ωB97M-V/C-PCM//B3LYP-D4 gives the wet chemical oxidation of the In-P bond in InP (cluster model In(OH)2(H2O)-PH2) by aqueous H2O2 (with 2 extra water molecules treated explicitly, 1 mol L⁻¹ etchant, oxidation via a multistep mechanism) (remark: this method missed its lab check; includes the metal's uptake of water; the metal may hold too few waters) a Gibbs energy of the fourth intermediate relative to the separated reactants (with the bond whole and a new group other than water on the metal after the oxidant has split, 25 °C) of -318.4 kJ/mol, a Gibbs free energy of the fifth transition state (2 H transfers) relative to the separated reactants at 25 °C of -300.4 kJ mol⁻¹, a Gibbs energy of the fifth intermediate relative to the separated reactants (with the bond whole and a new group other than water on the metal after the oxidant has split, 25 °C) of -326.2 kJ/mol, a Gibbs energy of the sixth transition state relative to the separated reactants (In-P breaks and H transfer, 25 °C) of -290.7 kJ/mol and a Gibbs energy ΔG of the post-reactive complex relative to the reactants at infinite separation (25 °C) of -437.2 kJ mol⁻¹.
r2SCAN-D4/SMD//B3LYP-D4 gives the cleavage of the Ge–O bond by H3PO4 in water for the Ge(OH)F2-OGe(OH)3 cluster model of GeO2 (3 added explicit waters, c(etchant) = 1 mol/L, along the associative path) (remark: this method missed its lab check) a ΔG for forming the fourth intermediate, an adduct, from the isolated reactants at 25 °C of -20.1 kJ mol⁻¹.